Computed values

Compound	Space group	Method	Result
Cu2HgO4	I41/a	Meep, on r²SCAN+U with the gap of HSE06	ER of the wire-grid polarizer (WGP) at 365 nm 32.4 dB; transmittance of the wire-grid polariser at a wavelength of 365 nm 63 %
ZrTa3S8	Pmma	vdW-DF-cx	ΔE_f -1.19 eV/atom
orthorhombic BeSiN2	#26	DFT-HSE06	ΔE_f -1.31 eV/atom
orthorhombic WNi2Te2	#62	r²SCAN, with independent particles	k (film, λ = 365 nm) 2.45; Re(ñ) of the film at 365 nm 2.62